At the r2SCAN level, an O atom (of a hydroxyl; neighbours Zn at 1.93 Å (which has 4 O), Zn at 2.05 Å (5 O), Zn at 2.06 Å (4 O); H at 0.984 Å; 0.98 Å from the defect) at interstitial H (charge +1; as a hydroxyl; nearest metals Zn at 2.3 Å, Zn at 2.6 Å, Zn at 2.6 Å, In at 2.7 Å and In at 2.8 Å) in amorphous In-Ga-Zn oxide (In:Ga:Zn = 1:1:2) (remark: such values missed their lab check; a learned potential made the glass) shows a quadrupole coupling C_Q of ¹⁷O of -5.14 MHz and a field-gradient asymmetry η of 0.35.